{"formula": "Li2MnN2", "sg": "P-3m1", "case": "+1.5% uniaxial strain along [1-100]", "xc": "LAK", "maximum site-projected spin moment [μB]": 3.121, "strain energy [meV/atom]": 1.661, "applied uniaxial stress (σ > 0 for tension) [GPa]": 4.475}
{"formula": "Sr4MnO6", "sg": "R-3c", "xc": "DFT-r2SCAN", "maximum site-projected spin moment [μB]": 2.910}